Calculated properties

La2FeZnO6 (#148), at 5 GPa by DFT (r2SCAN) (remark: doubtful) => V/N 12 Å³ per atom